Computed values

Task: estimate the TASK on r2SCAN geometries result for 3C-SiC (F-43m) with P on 3.12% of the C sites (1.5×10²¹ cm⁻³) (periodic array of neutral dopants, at the undoped r2SCAN lattice, no spin-orbit coupling) (remark: not checked against measurements).
Answer: Fermi energy above the conduction band edge for jellium doping of the pure host to the same electron density 0.691 eV

Q: What does TASK on r2SCAN geometries give for heavily doped GaAs (F-43m) with 3.7% substitution of As by Se ([Se] = 8.1×10²⁰ cm⁻³) (periodic dopants in the neutral charge state, lattice vectors of the r2SCAN-relaxed undoped host, spin-orbit effects omitted) (remark: not checked against measurements; the sampled k-points may miss some valleys)?
A: The Fermi energy above the conduction band edge for jellium doping of the pure host to the same electron density is 0.686 eV.